Simulation summary

| formula | space group | case | method | remark | result |
|---|---|---|---|---|---|
| Ca$_{2}$RbCl$_{5}$ | #71 | Vac$_\text{Cl}^{0}$ center (3-fold site), 32-atom supercell | AM05 | doubtful: a missing or small moment may come from starting with too little spin, or none | net spin magnetic moment per cell 0.000 μB; largest on-site spin moment 0.000 μB |
| V$_{4}$NbZr | #216 | Sc$_\text{Zr}$ center, site fraction 1/4 | PET-MAD-S 1.6 (machine-learned potential) | - | substitution energy 0.59 eV |
| Ta$_{3}$HfC$_{4}$ | #65 | Ta$_\text{Hf}^{0}$ center, 32-atom cell, chemical potentials of the pure elements | SevenNet-0 (machine-learned potential) | - | defect formation enthalpy ΔH$_{f}$ 0.88 eV |
| RuSr$_{3}$O$_{5}$ | #71 | - | SevenNet-0 (machine-learned potential) | - | Debye temperature Θ$_{D}$ from the average sound velocity 351.8 K |